DFT results

According to DFT (PBEsol), random substitution of silicon by tin in NiSi (Pnma, orthorhombic) (6.2 per 100 lattice sites, or 12% of the Si sites) has a shortest Sn–Sn distance of 2.90 Å, a smallest separation between any tin atom and its nearest silicon neighbour of 2.71 Å, a smallest separation between any tin atom and its nearest nickel neighbour of 2.39 Å, a shortest Si–Si distance of 2.54 Å, a smallest separation between any silicon atom and its nearest nickel neighbour of 2.20 Å and a shortest Ni–Ni distance of 2.48 Å.